Computed values

Calculations on dinickel germanide (#194) with r2SCAN yield a density of states N(E) averaged over approximately E_F ± 0.4 eV of 0.545 states/eV per atom.

With LDA, we obtain for an As dopant on a Te site (As_Te) (site 1 of 4) in ordered W0.5Mo0.5Te2 (#31) (with 6.25% arsenic) a density of states N(E) averaged over approximately E_F ± 0.4 eV of 0.322 states/eV per atom.

Calculations on a neutral Si-on-Ta antisite (5-fold site) in Ta2VC2Si (I4mm) (30-atom cell) with AM05 yield a density of states N(E) averaged over approximately E_F ± 0.4 eV of 0.400 states/eV per atom.

Calculations on neutral O in an interstitial position (O_i) in ScHfPt (#62) (simulation box of 24 atoms) with SG4 yield a density of states N(E) averaged over approximately E_F ± 0.4 eV of 0.678 states/eV per atom.

With LDA, we obtain for Ca2BiAs (#123) a density of states N(E) averaged over approximately E_F ± 0.4 eV of 0.435 states/eV per atom.

Calculations on a Si dopant on a Se site (Si_Se) (site 1 of 2) in 4Hb-tantalum diselenide (#194) (1-in-24 replacement) with r2SCAN+rVV10 yield a density of states N(E) averaged over approximately E_F ± 0.4 eV of 0.507 states/eV per atom.

Calculations on a N dopant on a C site (N_C) (site 1 of 3) in Nb2V2C3 (#160) (1-in-12 replacement) with HISS yield a density of states N(E) averaged over approximately E_F ± 0.4 eV of 0.310 states/eV per atom.

Calculations on a Pb dopant on an Al site (Pb_Al) in A15 triniobium aluminide (1-in-8 replacement) with r2SCAN yield a density of states N(E) averaged over approximately E_F ± 0.4 eV of 1.158 states/eV per atom.

With PBEsol, we obtain for a neutral vanadium-site vacancy (v_V) (next to 5 Al, 4 Co and 5 V) in V2CoAl (#139) (simulation box of 32 atoms) a density of states N(E) averaged over approximately E_F ± 0.4 eV of 0.961 states/eV per atom, a DOS spin polarization near E_F of 0.78 % and a largest on-site spin moment of 0.415 μ_B.

With HSE06, we obtain for Si substituting for Al in V7Al (R-3m) (1 in 4) a density of states N(E) averaged over approximately E_F ± 0.4 eV of 0.872 states/eV per atom.

With mBEEF, we obtain for IrPtGe2Si2 (#12) a density of states N(E) averaged over approximately E_F ± 0.4 eV of 0.225 states/eV per atom.

With r2SCAN+rVV10, we obtain for ZrRhNiIn (#216) a density of states N(E) averaged over approximately E_F ± 0.4 eV of 0.747 states/eV per atom.

With r2SCAN+SOC, we obtain for a Ta dopant on a vanadium site (Ta_V) (13-fold site) in V3Pd2 (#139) (1-in-15 replacement) a density of states N(E) averaged over approximately E_F ± 0.4 eV of 0.852 states/eV per atom.

Calculations on a Ru dopant on a Co site (Ru_Co) in TiCo2Al5 (#139) (1-in-8 replacement) with r2SCAN+rVV10 yield a density of states N(E) averaged over approximately E_F ± 0.4 eV of 0.452 states/eV per atom.

Calculations on a Ti dopant on a Nb site (Ti_Nb) in beta-diniobium carbide (1-in-18 replacement) with r2SCAN yield a density of states N(E) averaged over approximately E_F ± 0.4 eV of 0.489 states/eV per atom.

Calculations on a Mn dopant on a Mg site (Mn_Mg) in Mg2PdZn5 (#139) (1-in-8 replacement) with HSE06 yield a density of states N(E) averaged over approximately E_F ± 0.4 eV of 0.274 states/eV per atom, a DOS spin polarization near E_F of -4.77 % and a largest on-site spin moment of 4.336 μ_B.

Calculations on Mn substituting for Ni in CaYNi2As2 (P63/mmc) (1 in 12) with PBEsol yield a density of states N(E) averaged over approximately E_F ± 0.4 eV of 0.541 states/eV per atom, a DOS spin polarization near E_F of -4.02 %, a M_tot per cell of 3.942 μ_B and a largest on-site spin moment of 3.110 μ_B.

Calculations on Fe2Pt3Ni3 (#47) with r2SCAN yield a density of states N(E) averaged over approximately E_F ± 0.4 eV of 0.618 states/eV per atom, a DOS spin polarization near E_F of -58.74 % and a largest on-site spin moment of 3.434 μ_B.

Calculations on B2 ZrCo (Pm-3m) with BEEF-vdW (remark: not the ground state) yield a density of states N(E) averaged over approximately E_F ± 0.4 eV of 0.982 states/eV per atom, a DOS spin polarization near E_F of 16.86 % and a largest on-site spin moment of 1.107 μ_B.

Calculations on a neutral Co-site vacancy (V_Co) in SrCo6S8 (#148) (simulation box of 30 atoms) with HSE06 (remark: doubtful: the average over energy may be far from the value at the Fermi level itself, and can even change the other way) yield a density of states N(E) averaged over approximately E_F ± 0.4 eV of 0.198 states/eV per atom.

With r2SCAN+SOC, we obtain for Mg2La3In (#12) a density of states N(E) averaged over approximately E_F ± 0.4 eV of 0.921 states/eV per atom.

Calculations on Co substituting for Ni in Zr5NiSb3 (P63/mcm) (1 in 4) with HSE06 (remark: doubtful: the cells may be in different spin or electronic states, so their differences needn't come from the stated change) yield a density of states N(E) averaged over approximately E_F ± 0.4 eV of 0.484 states/eV per atom.

Calculations on Hf6NO (#163) with r2SCAN yield a density of states N(E) averaged over approximately E_F ± 0.4 eV of 0.483 states/eV per atom.

Calculations on Pt3Ag4 (#146) with PBEsol yield a density of states N(E) averaged over approximately E_F ± 0.4 eV of 0.666 states/eV per atom.

Calculations on V2B3 (#63) with TM yield a density of states N(E) averaged over approximately E_F ± 0.4 eV of 0.394 states/eV per atom.

With r2SCAN+SOC, we obtain for an Au dopant on a Rh site (Au_Rh) (site 2 of 2) in NbRh (#10) (1-in-12 replacement) a density of states N(E) averaged over approximately E_F ± 0.4 eV of 0.868 states/eV per atom.

Calculations on neutral O in an interstitial position (O_i) in CuAl5 (#164) (simulation box of 24 atoms) with r2SCAN yield a density of states N(E) averaged over approximately E_F ± 0.4 eV of 0.320 states/eV per atom.

With r2SCAN+D3(BJ)+SOC, we obtain for neutral Al on the Au site (Al_Au) in ZrAuAl2 (#123) (simulation box of 32 atoms) a density of states N(E) averaged over approximately E_F ± 0.4 eV of 0.344 states/eV per atom.

Calculations on Pb substituting for In (next to 4 Ag and 6 Au) in Au3Ag2In3 (C2/m) (1 in 9) with optB88-vdW yield a density of states N(E) averaged over approximately E_F ± 0.4 eV of 0.306 states/eV per atom.

Calculations on a Cl dopant on a S site (Cl_S) (site 2 of 2) in Ca2Y3S6 (#12) (1-in-18 replacement) with OFR2 yield a density of states N(E) averaged over approximately E_F ± 0.4 eV of 0.304 states/eV per atom.

Calculations on an In dopant on a Si site (In_Si) in ditantalum silicide (#140) (with 25% indium) with LDA yield a density of states N(E) averaged over approximately E_F ± 0.4 eV of 0.598 states/eV per atom.

Calculations on CaIr2Sn2 (#129) with PBEsol yield a density of states N(E) averaged over approximately E_F ± 0.4 eV of 0.470 states/eV per atom.